DFT results

elementary step WBr₅* → WBr₄* + Br* on the Si termination of tetragonal WSi₂(112) at 5.6 nm⁻² I precoverage, supercell area of 1.24 nm² | rev-vdW-DF2 (remark: the layer has a lower arrangement that the search missed; the surface itself rearranges; the layer rearranges into a higher form than its reference, and a lower one may exist; may include a further rebuilding of the surface) | length of the breaking W-Br bond in the transition state 3.71 angstrom | imaginary frequency of the transition state (magnitude, rigid slab) 14 1/cm | q_ads(TS), net Bader charge -0.60 e | ΔZPE‡ (forward) -0.01 eV